Computed values

| Formula | Symmetry | System | Method | Density of electronic states g(E) within roughly 0.2 eV on either side of the Fermi level [states/eV per atom] | Mean Fermi speed [10⁵ m/s] | Isotropically averaged Drude plasma energy [eV] | Direction-averaged resistivity scaling figure of merit (ρ_0λ) [10⁻¹⁶ Ω m²] | Energy relative to the unstrained structure [meV per atom] | Tension-positive uniaxial stress [GPa] |
|---|---|---|---|---|---|---|---|---|---|
| gamma-AlTi | No. 123 | +2% [110] uniaxial strain | RPBE | 0.928 | 3.630 | 4.734 | 9.044 | 2.480 | 2.471 |